[r2SCAN+rVV10] MgO in the rock-salt structure with Be occupying 2 of the 16 Mg sites in the cell, one quasi-random supercell, (111)-oriented film, -1% epitaxial strain, P1 symmetry (remark: not checked against measurements): average length of the bonds to beryllium = 1.634 angstrom, shortest Be bond length = 1.597 angstrom, effective co-ordination number of beryllium = 3, maximum beryllium offset with respect to its site in the ideal structure = 0.74 angstrom, average length of the bonds to magnesium = 2.072 angstrom, shortest Mg bond length = 1.982 angstrom